Computed values

r²SCAN predicts that Zr$_3$AlC$_2$ MAX phase has a lattice constant a of 3.335 Å and a unit-cell parameter c of 19.94 Å. Experimentally, it has a = 3.33, c = 19.95 Å.
BEEF-vdW predicts that a Sn-on-Ge substitution in Ti$_2$MoGe$_2$Si$_4$ in C222 (substituted fraction x = 1/8) (remark: doubtful: it includes the strain energy of another functional's geometry) has a ΔE$_{sub}$ of 1.11 eV.
HSE06+D3 predicts that Zn$_8$Te$_3$Se$_5$ in Cm has a volume per atom of 25.3 A^3/atom.
GGA-PBEsol gives Pt$_2$ZnGa$_2$(100) in P4/mbm (t$_{film}$ = 10.4 Å) a vacuum work function of 4.91 eV.
MACE-MPA-0 (machine-learned potential) predicts that Zr$_4$I$_8$Br$_3$Cl in Cm (remark: doubtful: it includes the strain energy of another functional's geometry) has a formation energy referenced to the Amm2 phases of ZrI$_2$Cl and ZrI$_2$Br of -0.326 meV/atom.
r2SCAN+D3(BJ) gives a neutral Bi vacancy (site 2 of 4) in Bi$_4$Sb$_2$SeTe$_8$ in P3m1 (45-site supercell) a mean outward relaxation of the nearest neighbours around the defect of -0.056 Å and a maximum host-atom displacement Δr$_{max}$ of 0.311 Å.
HISS predicts that the (11-20) surface of Ni2AgIn2 in P-3m1 (8.6 Å film) has a vacuum work function of 4.47 eV.
GGA-PBEsol predicts that a neutral Sb vacancy in CsSnSb in C2/m (36-atom supercell, referenced to the pure elements) has an energy of formation of 0.66 eV.
GGA-PBEsol predicts that a neutral Cs vacancy in Cs$_2$PdTeO$_6$ in P$\bar{3}$m1 (30-site supercell) has a total magnetization of the cell of 0.999 μ_B and a largest local magnetic moment (spin contribution) of 0.067 μ_B.
GGA-PBEsol predicts that a Ti-on-vanadium substitution in VRuRhZn in F$\bar{4}$3m (substituted fraction x = 1/8) has an electronic density of states near the Fermi level (within about 0.4 eV) of 0.297 states/eV per atom.
r²SCAN gives a Cd-on-Ge substitution in A15 V$_3$Ge (substituted fraction x = 1/8) an electronic density of states near the Fermi level (within about 0.4 eV) of 1.132 states/eV per atom.
HSEsol predicts that Li$_2$UN$_2$ in P$\bar{3}$m1 has a net spin moment of 0.40 Bohr magnetons per atom.